Calculated properties

Calculations on LiCaOCl (space group P6₃mc, No. 186) with r2SCAN shifted to the HSE06 gap yield a RI (long-wavelength limit) of 1.70, an ε_inf of 2.90, a n(589 nm) of 1.73, a long-wavelength birefringence of 0.052, an optical anisotropy Δn (589 nm) of 0.055 and a V-number of 44.